{"formula": "SbAs7S12", "sg": "Pm, no. 6", "xc": "DFT (LDA)", "remark": "doubtful: it includes the strain energy of another functional's geometry", "formation energy [eV per atom]": -0.24}
{"formula": "GaInPSb", "sg": "P3m1, no. 156", "xc": "DFT (LDA)", "remark": "doubtful: it includes the strain energy of another functional's geometry", "formation energy [eV per atom]": -0.17}
{"formula": "B4C", "sg": "Cm, no. 8", "experiment": "B4C (R-3m): formation enthalpy -71 kJ/mol (298 K)", "xc": "DFT (PBE)", "remark": "doubtful: it includes the strain energy of another functional's geometry", "formation energy [eV per atom]": -0.13}
{"formula": "GaAl2As3", "sg": "Imm2", "xc": "DFT (LDA)", "remark": "doubtful: it includes the strain energy of another functional's geometry", "formation energy [eV per atom]": -0.43}
{"formula": "Zn2Mg3O5", "sg": "C2/m, no. 12", "xc": "SevenNet-l3i5 (machine-learned potential)", "formation energy [eV per atom]": -2.15}
{"formula": "WNbO4", "sg": "Cmmm, no. 65", "xc": "DFT (LDA)", "remark": "doubtful: it includes the strain energy of another functional's geometry", "formation energy [eV per atom]": -2.65}
{"formula": "In5AlAs6", "sg": "Cm, no. 8", "xc": "DFT (PBE)", "remark": "doubtful: it includes the strain energy of another functional's geometry", "formation energy [eV per atom]": -0.28}
{"formula": "Ti2PtNiSi2", "sg": "P21/m", "xc": "DFT (PBEsol)", "formation energy [eV per atom]": -0.99}